Task: estimate the r2SCAN+SOC result for trigonal Mg5SrSb4 in P-3m1 (remark: The undoped crystal's own electrons and holes change the coefficient by 10 μV/K or more up to 10¹⁸ per cm³ at 600 K and up to 10¹⁹ at 900 K, and the second set's often at heavier doping and lower temperature too. Those values hang on the gap, and on giving electrons and holes the same relaxation time. r2SCAN usually makes a gap too narrow. HSE06 gives these bands a gap of 0.71 eV).
Answer: ni at 600 K 7.5e+16 cm⁻³ and ni at 900 K 1.3e+18 cm⁻³

Q: What does r2SCAN+SOC give for orthorhombic Cd2GeP4 in Pnma (remark: The undoped crystal's own electrons and holes change the coefficient by 10 μV/K or more up to 10¹⁸ per cm³ at 900 K, and the second set's often at heavier doping and lower temperature too. Those values hang on the gap, and on giving electrons and holes the same relaxation time. r2SCAN usually makes a gap too narrow. HSE06 gives these bands a gap of 1.26 eV)?
A: The ni at 600 K is 1.6e+16 cm⁻³ and the ni at 900 K is 5.6e+17 cm⁻³.

Task: estimate the r2SCAN+SOC result for In5SnSb3Te in P1 (remark: The undoped crystal's own electrons and holes change the coefficient by 10 μV/K or more up to 10¹⁹ per cm³ at 300 K, up to 10¹⁹ at 600 K and up to 10²⁰ at 900 K, and the second set's often at heavier doping and lower temperature too. Those values, of which some even have their sign reversed, hang on the gap, and on giving electrons and holes the same relaxation time. r2SCAN usually makes a gap too narrow. HSE06 gives these bands a gap of 0.12 eV).
Answer: ni at 300 K 4.1e+17 cm⁻³, ni at 600 K 1.6e+18 cm⁻³ and ni at 900 K 4.4e+18 cm⁻³

Task: estimate the r2SCAN+SOC result for tetragonal U2BaO7 in I41/amd (remark: The holes are so heavy that they may hop rather than move in bands, which the calculation assumes).
Answer: ni at 900 K 1.3e+16 cm⁻³

Task: estimate the r2SCAN+SOC result for orthorhombic PbS in Pnma (remark: The undoped crystal's own electrons and holes change the coefficient by 10 μV/K or more up to 10¹⁸ per cm³ at 900 K, and the second set's often at heavier doping and lower temperature too. Those values hang on the gap, and on giving electrons and holes the same relaxation time. r2SCAN usually makes a gap too narrow. HSE06 gives these bands a gap of 1.31 eV).
Answer: ni at 600 K 1.7e+15 cm⁻³ and ni at 900 K 1.4e+17 cm⁻³

Task: estimate the r2SCAN+SOC result for hexagonal NdLiGe in P-62m (remark: The undoped crystal's own electrons and holes change the coefficient by 10 μV/K or more up to 10²⁰ per cm³ at 300 K, up to 10²⁰ at 600 K and up to 10²¹ at 900 K, and the second set's often at heavier doping and lower temperature too. Those values, of which some even have their sign reversed, hang on the overlap, and on giving electrons and holes the same relaxation time. r2SCAN can close a real gap. In the DFT code and without spin-orbit coupling, HSE06 gives these bands no gap).
Answer: ni at 300 K 1.2e+19 cm⁻³, ni at 600 K 4.4e+19 cm⁻³ and ni at 900 K 1e+20 cm⁻³

Q: What does HSE06+SOC give for monoclinic SnAgLaTe3 in P21/m?
A: The ni at 600 K is 1.1e+15 cm⁻³ and the ni at 900 K is 8.4e+16 cm⁻³.

Q: What does r2SCAN+SOC give for hexagonal CaAs in P-62m (remark: The undoped crystal's own electrons and holes change the coefficient by 10 μV/K or more up to 10¹⁹ per cm³ at 300 K, up to 10²⁰ at 600 K and up to 10²⁰ at 900 K, and the second set's often at heavier doping and lower temperature too. Those values, of which some even have their sign reversed, hang on the gap, and on giving electrons and holes the same relaxation time. r2SCAN can close a real gap. HSE06 gives these bands a gap of 0.27 eV)?
A: The ni at 300 K is 8.7e+18 cm⁻³, the ni at 600 K is 2.9e+19 cm⁻³ and the ni at 900 K is 6.3e+19 cm⁻³.

Task: estimate the r2SCAN+SOC result for orthorhombic ordered CdTe0.25Se0.75 in Pmm2 (remark: The undoped crystal's own electrons and holes change the coefficient by 10 μV/K or more up to 10¹⁸ per cm³ at 900 K, and the second set's often at heavier doping and lower temperature too. Those values hang on the gap, and on giving electrons and holes the same relaxation time. r2SCAN usually makes a gap too narrow. HSE06 gives these bands a gap of 1.16 eV).
Answer: ni at 600 K 6.9e+15 cm⁻³ and ni at 900 K 1.7e+17 cm⁻³

Q: What does r2SCAN+SOC give for orthorhombic ordered Ga0.2Al0.8P in Imm2?
A: The ni at 900 K is 9.1e+14 cm⁻³.

Task: estimate the r2SCAN+SOC result for tetragonal BiAlPd2Zr2 in I-42d (remark: The undoped crystal's own electrons and holes change the coefficient by 10 μV/K or more up to 10¹⁹ per cm³ at 600 K and up to 10²⁰ at 900 K, and the second set's often at heavier doping and lower temperature too. Those values, of which some even have their sign reversed, hang on the gap, and on giving electrons and holes the same relaxation time. HSE06 gives these bands a gap of 0.68 eV).
Answer: ni at 300 K 7.7e+14 cm⁻³, ni at 600 K 7.7e+17 cm⁻³ and ni at 900 K 1.1e+19 cm⁻³

Task: estimate the r2SCAN+SOC result for tetragonal CdKSb in P4/nmm (remark: The undoped crystal's own electrons and holes change the coefficient by 10 μV/K or more up to 10²⁰ per cm³ at 300 K, up to 10²⁰ at 600 K and up to 10²⁰ at 900 K, and the second set's often at heavier doping and lower temperature too. Those values, of which some even have their sign reversed, hang on the gap, and on giving electrons and holes the same relaxation time. r2SCAN usually makes a gap too narrow. HSE06 gives these bands a gap of 0.14 eV).
Answer: ni at 300 K 2.3e+19 cm⁻³, ni at 600 K 4.8e+19 cm⁻³ and ni at 900 K 7.5e+19 cm⁻³

Task: estimate the r2SCAN+SOC result for orthorhombic SnMgAsP in I212121.
Answer: ni at 900 K 6.5e+15 cm⁻³

Q: What does HSE06+SOC give for CaCd2P2 in P-3m1?
A: The ni at 900 K is 1.6e+15 cm⁻³.

Q: What does r2SCAN+SOC give for HoB4 in P4/mbm (remark: The undoped crystal's own electrons and holes change the coefficient by 10 μV/K or more up to 10²¹ per cm³ at 300 K, up to 10²¹ at 600 K and up to 10²¹ at 900 K, and the second set's often at heavier doping and lower temperature too. Those values hang on the overlap, and on giving electrons and holes the same relaxation time. r2SCAN can close a real gap)?
A: The ni at 300 K is 8.6e+20 cm⁻³, the ni at 600 K is 9.1e+20 cm⁻³ and the ni at 900 K is 9.9e+20 cm⁻³.

Task: estimate the r2SCAN+SOC result for orthorhombic GaSrAs in Pnma (remark: The undoped crystal's own electrons and holes change the coefficient by 10 μV/K or more up to 10²⁰ per cm³ at 300 K, up to 10²⁰ at 600 K and up to 10²⁰ at 900 K, and the second set's often at heavier doping and lower temperature too. Those values hang on the overlap, and on giving electrons and holes the same relaxation time. r2SCAN can close a real gap. HSE06 gives these bands no gap).
Answer: ni at 300 K 3.9e+19 cm⁻³, ni at 600 K 7.8e+19 cm⁻³ and ni at 900 K 1.4e+20 cm⁻³

Q: What does HSE06 give for tetragonal CdTm2Ge2 in P4/mbm?
A: The ni at 300 K is 1.3e+21 cm⁻³, the ni at 600 K is 1.4e+21 cm⁻³ and the ni at 900 K is 1.4e+21 cm⁻³.

Q: What does r2SCAN+SOC give for L21 SnTiRu2 (remark: The undoped crystal's own electrons and holes change the coefficient by 10 μV/K or more up to 10¹⁹ per cm³ at 300 K, up to 10¹⁹ at 600 K and up to 10²⁰ at 900 K, and the second set's often at heavier doping and lower temperature too. Those values hang on the gap, and on giving electrons and holes the same relaxation time. HSE06 gives these bands a gap of 0.66 eV)?
A: The ni at 300 K is 2.8e+18 cm⁻³, the ni at 600 K is 3.1e+19 cm⁻³ and the ni at 900 K is 9e+19 cm⁻³.

Q: What does r2SCAN+SOC give for ScCuGe in P-62m (remark: The undoped crystal's own electrons and holes change the coefficient by 10 μV/K or more up to 10²¹ per cm³ at 300 K, up to 10²¹ at 600 K and up to 10²¹ at 900 K, and the second set's often at heavier doping and lower temperature too. Those values, of which some even have their sign reversed, hang on the overlap, and on giving electrons and holes the same relaxation time. r2SCAN can close a real gap. HSE06 gives these bands no gap)?
A: The ni at 300 K is 6.4e+20 cm⁻³, the ni at 600 K is 7e+20 cm⁻³ and the ni at 900 K is 8e+20 cm⁻³.

Task: estimate the HSE06+SOC result for SrZnSb2 in Pnma.
Answer: ni at 300 K 3.5e+19 cm⁻³, ni at 600 K 5.6e+19 cm⁻³ and ni at 900 K 9e+19 cm⁻³

Q: What does HSE06 give for NdSeF in P4/nmm?
A: The ni at 900 K is 1.3e+15 cm⁻³.

Q: What does r2SCAN+SOC give for monoclinic In2Ag2Se3S in C2 (remark: The undoped crystal's own electrons and holes change the coefficient by 10 μV/K or more up to 10¹⁸ per cm³ at 600 K and up to 10¹⁹ at 900 K, and the second set's often at heavier doping and lower temperature too. Those values, of which some even have their sign reversed, hang on the gap, and on giving electrons and holes the same relaxation time. r2SCAN usually makes a gap too narrow. HSE06 gives these bands a gap of 1.15 eV)?
A: The ni at 600 K is 3.4e+16 cm⁻³ and the ni at 900 K is 6e+17 cm⁻³.

Task: estimate the r2SCAN+SOC result for trigonal InCuP2Se6 in P-31c (remark: The undoped crystal's own electrons and holes change the coefficient by 10 μV/K or more up to 10¹⁹ per cm³ at 600 K and up to 10²⁰ at 900 K, and the second set's often at heavier doping and lower temperature too. Those values, of which some even have their sign reversed, hang on the gap, and on giving electrons and holes the same relaxation time. r2SCAN usually makes a gap too narrow. HSE06 gives these bands a gap of 1.22 eV).
Answer: ni at 300 K 8.4e+14 cm⁻³, ni at 600 K 5.1e+17 cm⁻³ and ni at 900 K 5.9e+18 cm⁻³

Task: estimate the HSE06+SOC result for orthorhombic Bi2BaO5 in Cmcm.
Answer: ni at 300 K 1.3e+19 cm⁻³, ni at 600 K 4.6e+19 cm⁻³ and ni at 900 K 1.1e+20 cm⁻³

Q: What does HSE06+SOC give for orthorhombic PtCaP in Pmc21?
A: The ni at 300 K is 1.5e+19 cm⁻³, the ni at 600 K is 3.8e+19 cm⁻³ and the ni at 900 K is 7e+19 cm⁻³.

Q: What does r2SCAN+SOC give for Ba4Bi3SbO12 in C2/m (remark: The undoped crystal's own electrons and holes change the coefficient by 10 μV/K or more up to 10¹⁸ per cm³ at 900 K, and the second set's often at heavier doping and lower temperature too. Those values hang on the gap, and on giving electrons and holes the same relaxation time. r2SCAN usually makes a gap too narrow. HSE06 gives these bands a gap of 1.33 eV)?
A: The ni at 600 K is 2e+16 cm⁻³ and the ni at 900 K is 7.5e+17 cm⁻³.

Task: estimate the HSE06+SOC result for AgCuIn2Se4 in I-4.
Answer: ni at 600 K 7.8e+15 cm⁻³ and ni at 900 K 2e+17 cm⁻³

Task: estimate the r2SCAN+SOC result for tetragonal SnZrTe in P4/nmm (remark: The undoped crystal's own electrons and holes change the coefficient by 10 μV/K or more up to 10²⁰ per cm³ at 300 K, up to 10²¹ at 600 K and up to 10²¹ at 900 K, and the second set's often at heavier doping and lower temperature too. Those values hang on the overlap, and on giving electrons and holes the same relaxation time. r2SCAN can close a real gap. HSE06 gives these bands no gap).
Answer: ni at 300 K 2.1e+20 cm⁻³, ni at 600 K 3.5e+20 cm⁻³ and ni at 900 K 5.2e+20 cm⁻³

Task: estimate the HSE06+SOC result for monoclinic ordered GeSe0.25S0.75 in Pm.
Answer: ni at 600 K 2.6e+15 cm⁻³ and ni at 900 K 1.6e+17 cm⁻³

Q: What does HSE06+SOC give for orthorhombic ZnCaSrSbP in Cmc21?
A: The ni at 300 K is 7.9e+13 cm⁻³, the ni at 600 K is 8.4e+16 cm⁻³ and the ni at 900 K is 1.1e+18 cm⁻³.

Task: estimate the HSE06+SOC result for YAgSeS in P21.
Answer: ni at 900 K 2.3e+14 cm⁻³

Task: estimate the r2SCAN+SOC result for tetragonal YLa4N5 in I4 (remark: The undoped crystal's own electrons and holes change the coefficient by 10 μV/K or more up to 10¹⁹ per cm³ at 600 K and up to 10²⁰ at 900 K, and the second set's often at heavier doping and lower temperature too. Those values, of which some even have their sign reversed, hang on the gap, and on giving electrons and holes the same relaxation time. r2SCAN usually makes a gap too narrow. HSE06 gives these bands a gap of 0.92 eV).
Answer: ni at 300 K 2.5e+15 cm⁻³, ni at 600 K 7.8e+17 cm⁻³ and ni at 900 K 7.1e+18 cm⁻³